First-principles data

- ZrO2 (space group Pca2_1, #29), Cu_i center: r2SCAN with HSE06 band edges (remark: a lower state may be missing; the carriers may be the host's own; such peaks were too low in GaN) peak emission energy Eem for electron capture at charge +2 (if radiative) 2.36 eV
- ZnGaInO4 (space group P2/m, #10), V_O–Sn_Ga, cation-ordered structure, O site coordinated by 2 Ga + 2 Zn (mean distance 1.99 Å), total magnetic moment 1 μB for q = +2 and 0 μB for q = +1: HSE (remark: one charge is never the lowest (negative U); the pair isn't bound at some charges; such barriers missed their lab check, and real ones can be far lower) classical activation energy for electron capture at charge +2, from the CC diagram 0.26 eV, ΔEb for e⁻ capture (Marcus), initial charge state +2 0.25 eV, classical hole-capture energy barrier from the crossing of the configuration-coordinate curves, initial charge +1 0.00 eV, hole capture barrier from Marcus theory (initial charge state +1) 0.00 eV
- gas-phase dissociation SiH3(CH2Ph) → SiH3 + CH2Ph: ωB97M-V//ωB97X-D3(BJ) (remark: not checked against measurements) BDE at 0 K 3.25 eV
- HfO2(-111) (monoclinic, chlorinated surface, 9.2 Cl/nm²), ligand transfer Cl* + Hacac → acac* + HCl, which hands acac to a top Hf atom (originally bonded to 4 O and 3 Cl), 1.31 nm² slab cell: rev-vdW-DF2//r2SCAN+rVV10 (remark: not checked against measurements; includes the strain of a crowded layer) reactant adsorption energy before reaction (negative means binding) -0.48 eV
- 2H-MoS2, F_i center, atoms exchanged with reservoirs of the pure elements: HSE (remark: a lower state may be missing; not checked against measurements) formation energy (EF = Eg/2) -0.50 eV, stable charge state q at midgap EF -1 e, E_f(q = +1, EF = E_VBM) -0.27 eV, E_f(q = -1, EF = E_VBM) 0.23 eV
- clean W(110), Ru atom (in C5H5Ru; bonded to 5 C, and to 4 W of the surface) of the adsorbed product of the step RuCp2 → Ru(C5H5)* + C5H5*, 0.88 nm⁻² coverage: RPBE ΔSCF on r2SCAN+rVV10 geometries (remark: its lab check passed, but had no case like this; its calibration, in a metal, may not carry over; the product may have lower forms; less sure for a transition metal in a compound) Ru 3d5/2 binding energy (referenced to the Fermi level, calibrated to one measured line) 279.60 eV
- aqueous conversion of [MoOCl2(H2O)3] (distorted octahedral, singlet) to [MoCl2(OH)2(H2O)2] (octahedral, triplet), equation balanced using liquid H2O: r2SCAN-D4/SMD//B3LYP-D4 with no outer waters (remark: not checked against measurements) standard free energy change ΔG° at 25 °C -32.8 kJ mol⁻¹
- reaction MoHCp(CO)3(g) + 1/2 (CH3)2NNH2(g) → Mo(s) + CpH(g) + 1/4 CH2CHCCH(g) + 1/2 CH3NCH2(g) + 3/2 CO2(g) + 1/2 HCN(g): CCSD(T) with measured sublimation enthalpies reaction enthalpy at 298 K 0.19 eV
- thermal atomic layer deposition of Mo3Si from MoBr4 followed by SiH2Cl2 on the Si-terminated Mo3Si(110) surface, doses: 10 Pa for 2 s then 100 Pa for 10 s, with 5 s purges: a mean-field microkinetic model on rev-vdW-DF2 (worse than guessing on published processes) (remark: this model missed its lab check; growth from the precursor alone may be false; some by-products' volatility is assumed; self-limited growth, off the film's composition; the amount may depend on the film's assumed reach) net per-cycle Mo growth at 300 °C 18 atoms/nm², net per-cycle Si growth at 300 °C 35 atoms/nm², net per-cycle Mo growth at 400 °C 19 atoms/nm², net per-cycle Si growth at 400 °C 38 atoms/nm²
- wz-GaN with a cation-site Er concentration of 50%, fully relaxed, single Ga24Er24N48 SQS, single domain: GGA-PBEsol (remark: the same calculation in r2SCAN+rVV10 missed its lab check) effective piezoelectric coefficient d33,f of a clamped film along c 15.38 pm/V
- CH3OH(ads) → CH3(ads) + OH(ads) on Si-terminated t-MoSi2(112): harmonic transition-state theory on optB88-vdW//rev-vdW-DF2 (remark: the same calculation in rev-vdW-DF2 missed its lab check on barriers) log10 k_fwd (s⁻¹) at 200 °C 6.8, log10 k_fwd (s⁻¹) at 300 °C 8.1, log10 k_fwd (s⁻¹) at 400 °C 9.1, log10 of the backward rate constant in site⁻¹ s⁻¹ at 300 °C and unit coverages -12.4, log10 of the reactive sticking probability at 300 °C -2.5
- rutile SnO2, V_Sn–F_O, lowest formation energy configuration for each q: DD-r2SCAN (remark: the supercell may bias an open shell's anisotropy; not checked against measurements) lowest principal value of the force dipole tensor at defect charge q = -2, Fermi level at the top of the valence band (positive when it dilates the crystal) 3.2 eV, intermediate principal double-force moment of the defect (elastic dipole, positive = expansive), charge -2, Fermi level at the top of the valence band 6.7 eV, P_max(q = -2, EF = E_VBM), largest eigenvalue of the elastic dipole tensor (positive = expansion) 17.5 eV